Calculated properties

Compound & Symmetry & System & Functional & Remark & Result \\
\hline
clean TiN(100) & - & bis(ethylcyclopentadienyl)ruthenium adsorbed on a full inhibitor layer of trichloro(propyl)silane (bound by Si(nPr)Cl3 → SiC3H7Cl2* + Cl*; 1.7 per nm²), less one molecule per cell,, supercell area of 1.78 nm² & transition-state theory on rev-vdW-DF2//r2SCAN+rVV10 & not checked against measurements; with estimated vibrations & activation energy for molecular desorption from the Arrhenius equation at 250 °C 1.33 eV; log10(k$_{des}$/s⁻¹) for molecular desorption at 150 °C 2.3; log10(k$_{des}$/s⁻¹) for molecular desorption at 250 °C 5.4; log10(k$_{des}$/s⁻¹) for molecular desorption at 350 °C 7.4 \\
HF-facilitated reaction of water with Si(SiH$_3$)$_2$(OH)-SiH$_3$ (a silicon cluster model) that breaks the Si–Si bond in aqueous solution & - & 1 M etchant, 3 more waters treated explicitly, associative channel & ωB97M-V/C-PCM//B3LYP-D4 & this method missed its lab check; the change with temperature is unreliable & log10 of the Eyring rate constant per bond (s⁻¹) at 80 °C and 1 M etchant -9.5 \\
gas-phase reaction HiPr-amd → CH3CH(CH3)NHC(CH3)NCHCH3 + CH3 & - & HiPr-amd: N,N'-diisopropylacetamidine & a collision-limit estimate on CCSD(T)//PBE0-D3(BJ) with Lindemann falloff & not checked against measurements & log10(k$_{max}$ / s⁻¹) at 300 °C in 100 Pa N$_2$, with k$_{max}$ an upper bound on the rate constant -9.7 \\
α-quartz SiO2(0001) with 9.7 geminal silanols per nm² & - & etch step (*O)SiF3 + HBr(g) → *OH + SiBrF3(g) (HBr breaking the last Si-O back bond; once the site has reacted with 1 HF), 1.44 nm² cell & rev-vdW-DF2//r2SCAN+rVV10 & r2SCAN+rVV10 missed its lab check on barriers & barrier height ΔE‡ above the adsorbed pre-reaction complex 1.50 eV; transition-state energy relative to the separated reactants 1.27 eV; energy barrier for the back reaction from the adsorbed product complex 1.42 eV; effective barrier (largest energy rise from an earlier to a later state along the pathway, including desorption) 1.50 eV \\
H$_2$S on an unpassivated rutile TiO$_2$(110) surface & - & not dissociated, surface concentration 0.87E14 cm-2 & r2SCAN+rVV10 & - & adsorption-induced deformation energy of the surface 0.14 eV; ΔE$_{def}$ of the adsorbate 0.01 eV; interaction energy between the distorted adsorbate and distorted surface -0.97 eV; non-local van der Waals contribution to the adsorption energy -0.20 eV; ZPE change on adsorption 0.08 eV; largest harmonic wavenumber of the adsorbed species 2686 cm-1 \\
amorphous Si3N4 with 4.3 NH2 and 4.3 NH per nm² & - & reaction Ru(chd)(CO)3 → RuC9H8O3(NH2)* (in which the surface's Si-N bond parts, with what it took from the surface in brackets; Ru(chd)(CO)3 = tricarbonyl(1,3-cyclohexadiene)ruthenium) at a full inhibitor layer of acetylacetone (enol) (bound by Hacac + NH2* → C5H7O2* + NH3; 3.4 per nm²), 1.16 nm² cell & ωB97M-V//r2SCAN+rVV10 & not checked against measurements; from a constrained structure, not a true saddle; its edge-sharing tetrahedra may be unusually reactive; one patch of a glass that a learned potential made; the slab has a lower form & transition-state energy relative to the separated reactants 3.85 eV; barrier height measured from the adsorbed state 4.52 eV; ΔE‡ shift of the TS level by the inhibitor (inhibited − uninhibited, best site on each) 2.88 eV \\
RP-phase Sr$_3$Ti$_2$O$_7$ with 2 Ca_Sr per 2 f.u. & - & lowest arrangement found, stress-free, space group Cc, the ideal Ruddlesden-Popper cell's axes a ≤ b, single domain at 0 K and fixed strain & DFT (LDA) & the same calculation in r2SCAN+rVV10 missed its lab check; the cell is polar, so this may be a frozen ferroelectric's response & static relative permittivity ε$_r$ (lowest principal value) 26.5; median eigenvalue of the static permittivity tensor ε$_s$ 68.3; static dielectric constant κ along the highest-permittivity principal axis 74.3 \\
Cu (copper) & Fm$\bar{3}$m & interstitial B paired with Ti substituting for Cu, supercell, N$_{sites}$ = 108 & DFT (r2SCAN) & not checked against measurements; the lone B has another site of nearly the same energy & binding energy E$_b$ in the most energetically favorable arrangement identified (positive values indicate attraction) 0.267 eV \\
reactant complex of the gas-phase reaction Si(CH3)3(NHSi(CH3)3) + Si(OH)2(OSiH3)2 → Si(CH3)3(OSi(OH)(OSiH3)2) + Si(CH3)3(NH2) & - & singlet; second reactant: a molecular model of a geminal silanol; surface modeled: silica & ωB97M-V//ωB97X-D3(BJ) & not checked against measurements & enthalpy relative to the separated reactants at 298 K -40.7 kJ/mol \\
amorphous Si4O5N2 & - & reaction Si-N + HF → Si-F + H-N of one molecule with one Si-N bond, at one 1.62 Å bond picked for a low transition state, with the attacked Si bonded to 3 N and 1 O, and the leaving N to 2 Si at an angle of 142° to the bond, with the molecule beside it, before it reacts & r2SCAN+rVV10 & a learned potential made the glass & QTAIM charge of the attacked Si center 3.09 e; AIM charge on the departing nitrogen atom -2.21 e; QTAIM charge of the molecule's F atom -0.80 e; partial charge (Bader) on the transferred H 0.73 e \\
Si(100)-(2×1), with one H on each dimer atom & - & band of the Si-H stretch of SiH bonded to three Si (4 modes per cell) at the reacting site before the step Si-H* + RuCp2 → Si-Ru(C5H5)* + CpH, 1.2 nm² cell & r2SCAN+rVV10 & - & average length of the stretching bonds 1.493 angstrom; Cartesian IFC between the bonded atoms in the bond direction 16.1 eV/Å² \\
bare C54-TiSi2(001) & - & surface Ti atom (bonded to 7 Si, and to O of the adsorbate; level with the adsorbate-free surface's top heavy atom) beside reacted O3 (split into 3 × O (on Si and Ti)), coverage 0.64 per nm² & r2SCAN ΔSCF on r2SCAN+rVV10 geometries & its lab check passed, but had no case like this; the thin slab distorts; the surface is metastable, as it has a lower form; other products may be lower & binding energy offset of the titanium 2p3/2 photoemission peak from the substrate's own peak 0.90 eV; Ti 2p3/2 core-level shift excluding final-state screening, relative to the same line of the substrate 1.17 eV; screening component of the substrate-referenced titanium 2p3/2 binding-energy shift -0.27 eV \\
Hf$_{0.5}$Zr$_{0.5}$O$_2$ on SiO$_2$ (both amorphous) & - & O atom (bonded to 1 Si at 1.67 Å and 2 Zr at 2.18 Å; 0.6 Å into the amorphous Hf0.5Zr0.5O2 from the interface) in a stack & hybrid DFT (HSE06) & one small model of the interface & IAO-derived net atomic charge q(O) in the ground state -0.87 e \\
amorphous InGaZnO4 of low density (5.53 g/cm³) & - & O atom (bonded to 1 In, 1 Ga and 2 Zn at 1.91 to 2.24 Å), defect-free, quenched sample 2 & LAK on r2SCAN geometries & such values missed their lab check; a learned potential made the glass & ¹⁷O quadrupole coupling constant (C_Q) -1.83 MHz \\
CaZnGe & P6$_3$/mmc & r²SCAN geometry & hybrid DFT (HSE06) & its Fermi surface is small, so slight doping could change this greatly & ballistic conductance per unit area across the (0001) plane 0.0235 ×10¹⁵ S/m²; ballistic conductance per unit area across the (10$\bar{1}$0) plane 0.0235 ×10¹⁵ S/m²; ballistic conductance per unit area across the (11$\bar{2}$0) plane 0.0236 ×10¹⁵ S/m²; ballistic conductance per unit area across the (10$\bar{1}$1) plane 0.0241 ×10¹⁵ S/m² \\
HCO(ads) → CH(ads) + O(ads) on Rh(111) at a CHC precoverage of 4.0 nm⁻² & - & A = 1.01 nm² & harmonic transition-state theory on rev-vdW-DF2 & this method missed its lab check on clean surfaces' barriers; the surface itself rearranges; counts from the reactant's rearranged layer & log10(k$_{rev}$/s⁻¹) at 300 °C, per site at unit coverages -2.9 \\
clean silicon (001) 2×1 surface under an equibiaxial in-plane strain of +3.0% & - & reaction Ga (adatom) + Si (top layer) → Ga (top layer) + Si (adatom) (an adatom's exchange into the top layer), surface supercell of 2.51 nm² & transition-state theory on r2SCAN+rVV10 & not checked against measurements; a bare dimer is flat rather than buckled in some state; on this stretched face a flat dimer may be lower & log₁₀ of the first-order rate constant for barrier crossing at 400 °C, in s⁻¹ 1.5; log₁₀ of the first-order rate constant for barrier crossing at 600 °C, in s⁻¹ 4.0; log₁₀ of the first-order rate constant for barrier crossing at 800 °C, in s⁻¹ 5.6; log₁₀ of the first-order rate constant for barrier crossing at 1000 °C, in s⁻¹ 6.7 \\
the reaction CH2C(C)C(CH)CH2* + O* → CH2C(C)C(C)CH2* + OH* on Ru(10-15) & - & - & rev-vdW-DF2 & not checked against measurements & reaction energy relative to isolated adsorbed species, without coadsorbate interactions -0.04 eV \\
B4 zinc oxide & - & Ag-for-Zn substitution, total spin moment of 1 μB in the 0 charge state and 0 μB in the -1 charge state & DD-r2SCAN & such values missed their lab check & reorganisation energy λ for q = 0, starting at the q = -1 equilibrium geometry 0.73 eV; S (q = 0, from the q = -1 geometry) 16; effective harmonic phonon energy of the q = 0 potential energy curve in the 0/-1 configuration coordinate diagram 39 meV; reorganisation energy λ for q = -1, starting at the q = 0 equilibrium geometry 0.83 eV; S (q = -1, from the q = 0 geometry) 20; effective harmonic phonon energy of the q = -1 potential energy curve in the 0/-1 configuration coordinate diagram 36 meV \\
a-HfO$_2$ with a surface OH coverage of 6.7 per nm² & - & reaction O-H* + Hf(NEtMe)4 → O-Hf(NEtMe)3* + HNEtMe (Hf(NEtMe)4 = tetrakis(ethylmethylamido)hafnium) at a full inhibitor layer of acetylacetone (enol) (bound by Hacac + OH* → C5H7O2* + H2O; 3.3 per nm²), cell footprint 1.19 nm², gas pressure set to 10 Pa & transition-state theory on r2SCAN+rVV10 & not checked against measurements; a surface atom is drawn up, over an unknown barrier; an unconfirmed saddle; one patch of a glass that a learned potential made; with estimated vibrations & log10 of the reverse rate constant in s⁻¹ at 250 °C 5.6; log10 of the reaction probability at 250 °C -23.2 \\
reaction AlH2(acac)* → AlH(acac)* + H* on Ni(111) & - & acac: acetylacetonate & rev-vdW-DF2 & this method missed its lab check & E$_{TS}$ relative to the gas-phase reactant -2.15 eV \\
reaction Al(C2H5)(Cp)* → Al(C2H5)* + (Cp)* on Al-terminated RuAl(100) & - & - & harmonic transition-state theory on r2SCAN+rVV10//rev-vdW-DF2 & the same calculation in rev-vdW-DF2 missed its lab check on barriers; the barrier may be too low, as DFT didn't follow the whole path & log10 of the forward rate constant in s⁻¹ at 200 °C -1.6; log10 of the forward rate constant in s⁻¹ at 300 °C 1.0; log10 of the forward rate constant in s⁻¹ at 400 °C 2.8; log10(k$_{rev}$/s⁻¹) at 300 °C, per site at unit coverages 4.1 \\
Au_2 cluster on the clean TiC(100) surface & - & lowest-energy structure found, unreacted with the surface & r2SCAN+rVV10 & this method missed its lab check & binding energy per atom relative to isolated adatoms (positive = bound) 0.32 eV; ΔE for detaching one adatom to infinite separation on the surface 0.63 eV; formation energy per metal atom (reference: bulk metal) 1.06 eV; E$_b$ = (E$_{slab}$ + n E$_{atom}$ − E$_{cluster}$/slab)/n 2.75 eV \\
IrSi (iridium monosilicide) & Pnma & Ir randomly substituted for Si, Si-site fraction 24%, overall site fraction 12.0/100 & DFT-PBEsol & part may come from the host's own distortion; many defects may have changed form on relaxing; a cell changed shape, which a film might not allow & root-mean-square displacement of atoms from their ideal lattice positions 0.32 angstrom; largest principal strain against the perfect crystal at equal volume (in any cell, uncertain by up to 2 points) 8.3 % \\
wurtzite GaN co-doped with Ca (4.17% of cation sites) and Zr (4.17% of cation sites) & - & no applied stress, one SQS realization with cell contents Ga$_{44}$Ca$_2$Zr$_2$N$_{48}$, uniformly poled (one domain) & r2SCAN+rVV10 & not checked against measurements & stiffness tensor element c$_{11}$ 327 GPa; stiffness tensor element c$_{12}$ 136 GPa; stiffness tensor element c$_{13}$ 107 GPa; stiffness tensor element c$_{33}$ 340 GPa; stiffness tensor element c$_{44}$ 87 GPa \\
clean Si(001)-2×1 & - & neutral C atom on Si's site, 2.36 nm² cell & RPBE//r2SCAN+rVV10 & r2SCAN+rVV10 missed its lab check & surface-layer segregation energy, referenced to the ninth layer, negative if favourable -0.74 eV; E$_{seg}$(9→2), negative = favourable -0.21 eV; E$_{seg}$, 9th → 3rd layer, between dimer rows (negative if favorable) 0.36 eV; segregation energy from layer 9 to layer 3 (beneath a dimer row), negative if favorable -0.67 eV; segregation energy from the ninth to the fourth atomic layer (between the dimer rows), negative if favourable 0.26 eV; fourth-layer segregation energy under a dimer row, referenced to the ninth layer, negative if favourable -0.60 eV \\
C at the Σ13 (431)[-111] symmetric tilt grain boundary in bcc Mo & - & 0.99 solute atoms per nm² & RPBE & the same calculation in r2SCAN missed its lab check & energy change on moving the solute from its most stable bulk Mo site to the most stable segregation site (negative if bound) -1.56 eV \\
bare Ru(0001) versus methylated amorphous SiO$_2$ (a model of SiOCH), with 2.8 Si-CH$_3$ and 1.4 OH per nm² & - & initial uptake of RuO4 after the inhibitor aniline (100 Pa; a layer with a one-molecule gap in each cell wherever it stays), under 10 Pa of precursor & transition-state theory on r2SCAN+rVV10 (no better than guessing on published processes) & this method missed its lab check on sticking probabilities; first steps on ideal surfaces, not a film's selectivity; one patch of a glass that a learned potential made; the slab may have a lower form; this approach missed its lab check on selectivity; uptake on Ru(0001) may be too high; uptake on SiOCH is rough & lg of the substrate-to-substrate uptake rate ratio, Ru(0001) divided by SiOCH, T = 150 °C 13.2; lg of the substrate-to-substrate uptake rate ratio, Ru(0001) divided by SiOCH, T = 250 °C 11.5; lg of the substrate-to-substrate uptake rate ratio, Ru(0001) divided by SiOCH, T = 350 °C 10.2 \\
SiO$_2$ glass with six Si atoms per OH group (represented by Si$_{36}$O$_{75}$H$_6$) & - & one CO2 molecule & rev-vdW-DF2 on r2SCAN+rVV10 geometries & not checked against measurements; the glass is a bond-switching model; in some cells a lower path may be missing & activation energy for permeation, from the gas phase to the top of the easiest path through the glass (median of 5 cells) 0.56 eV; activation energy for diffusion, from the most stable site to the top of the easiest path through the glass (median of 5 cells) 0.93 eV \\
isolated Al⁰–Ba⁰ atom pair & - & lowest electronic state found, head-on collision, vs. center-of-mass energy & scalar-relativistic LDA & not checked against measurements & minimum internuclear distance at a collision energy of 1000 eV 0.552 angstrom; minimum internuclear distance at a collision energy of 3000 eV 0.3707 angstrom \\
wurtzite gallium nitride & - & Cu-for-Ga substitution, charge-state-specific ground-state geometry & hybrid DFT (HSE06) & a doubtful electronic state; it may have changed its form; not checked against measurements & ΔE$_{form}$ (-2% biaxial strain, (001) plane, q = -1, E$_F$ at VBM) -39 meV \\
AlCl₃ adsorbed on Al-terminated γ-TiAl(110) & - & - & detailed balance with unit sticking on RPBE//rev-vdW-DF2 & the same calculation in rev-vdW-DF2 missed its lab check on binding energies & log10 of the thermal desorption rate constant k$_{des}$ in s⁻¹ at 200 °C 4.2; log10 of the thermal desorption rate constant k$_{des}$ in s⁻¹ at 300 °C 6.3; log10 of the thermal desorption rate constant k$_{des}$ in s⁻¹ at 400 °C 7.7 \\